First-principles data

## SrCaBi4O8 in Cm
HSE06+D3(BJ) results
heat of formation: -1.75 eV per atom

## Zn₈PdNi₃ in Pm3̄m, cubic
MACE-MPA-0 (machine-learned potential) results
bulk modulus: 83 GPa

## FeMnO3 in R-3
DFT (LDA) results
net magnetization: 0.20 μ_B/atom

## niobium monosulfide in P6̄m2, hexagonal
DFT-r2SCAN results
electronic density of states near the Fermi level (within about 0.2 eV): 0.606 states/eV per atom
⟨v_F⟩: 5.712 10⁵ m/s
polarization-averaged intraband plasma energy: 6.125 eV
ħω_p,ab: 5.525 eV
unscreened plasma frequency along c: 7.177 eV
directionally averaged resistivity–mean free path product: 8.089 10⁻¹⁶ Ω m²

## AlGaB₃N₅ in R3m, rhombohedral
DFT-r2SCAN results
remark: without LO-TO splitting
highest-frequency Γ mode without LO–TO splitting: 1238 1/cm

## BiAgSrBa in F4̄3m, cubic, +4.5% (111) biaxial strain
DFT-PBEsol results
remark: doubtful: the gap is so narrow that the bands may be crossed or inverted
calculated E_g^dir: 0.287 eV

## half-Heusler MgAuSn in F-43m
MS2 results
heat of formation: -0.49 eV per atom

## GaInTe₃ in Cmc2₁, orthorhombic
HSE06+D3(BJ) results
mean atomic volume: 30.3 Å³ per atom

## In₄SbP₃ in Cm, monoclinic
DFT-r2SCAN results
mean interatomic distance between antimony and its 4 nearest neighbouring atoms: 2.753 angstrom
mean interatomic distance between phosphorus and its 4 nearest neighbouring atoms: 2.590 angstrom

## potassium tellurite in P321, trigonal
r²SCAN+D3(BJ) results
remark: without LO-TO splitting
highest-frequency Γ mode without LO–TO splitting: 775 1/cm

## ZrSnCl₆ in R3̄, rhombohedral, uniaxial ε_[0001] = +1.6%, ε_⊥ = 0
DFT (LDA) results
E_strain: 0.851 meV per atom
uniaxial stress (tension positive): 0.630 GPa

## Y2RuSi in P4/mmm, on the lattice of Y2RuAl
DFT-r2SCAN results
basal-plane ρλ: 16.13 10⁻¹⁶ Ω m²
(ρλ)_c: 11.71 10⁻¹⁶ Ω m²

## AlGa₃P₂As₂ in Fmm2, orthorhombic
DFT-r2SCAN results
calculated VBM–CBM gap: 1.57 eV

## half-Heusler CoMnTe, uniaxial strain ε = -1.5% along [111]
PET-OMat-S (machine-learned potential) results
remark: without LO-TO splitting
highest-frequency Γ mode without LO–TO splitting: 238 1/cm

## HfTiCSi in Pmn21
v2-sregTM results
electronic density of states near the Fermi level (within about 0.2 eV): 0.348 states/eV per atom

## SnPb₂Mg₂S₅ in R3m, rhombohedral
DFT-HSE06 results
calculated E_g^dir: 1.227 eV
directional harmonic mean hole mass ⟨1/m_h*⟩⁻¹: 0.293 mₑ

## FeMo₂ in P3̄m1, trigonal, P = 2.5 GPa
DFT-PBEsol results
electronic density of states near the Fermi level (within about 0.2 eV): 0.862 states/eV per atom
spin polarisation of the electronic states near the Fermi level: 31.69 %
maximum atom-resolved spin moment: 1.910 μB

## Zn₄SSe₂Te in I4̄, tetragonal
DFT-r2SCAN results
bulk modulus: 63 GPa

## β-silicon carbide, [110], [001] shear strain component = +0.75%
DD-RSH-CAM results
calculated E_g^dir: 5.951 eV
expt.: unstrained SiC (3C, F-43m): smallest direct gap 6.0 eV (298 K)

## CuCd₅ in P4/mmm, tetragonal
LAK results
electronic density of states near the Fermi level (within about 0.2 eV): 0.346 states/eV per atom

## AuCuRh₈ in P4/m, tetragonal
LAK results
calculated VBM–CBM gap: 0.00 eV

## SnHgAgCuSe₂Te₂ in C2, monoclinic, -0.8% (010) biaxial strain
DFT-r2SCAN results
maximum distance from Sn to its first-shell neighbors: 2.778 angstrom
strain component in the direction normal to (010): 1.137 %

## Cu₂V in Cmcm, orthorhombic, using the VAu₂ cell parameters
DFT-r2SCAN results
electronic density of states near the Fermi level (within about 0.4 eV): 0.754 states/eV per atom
largest normal-mode wavenumber at the simulation cell's Brillouin-zone center: 156.8 1/cm
maximum atom-resolved spin moment: 2.587 μB

## Ge₄Se₃S in Cm, monoclinic
PET-OMat-S (machine-learned potential) results
heat of formation: -0.18 eV per atom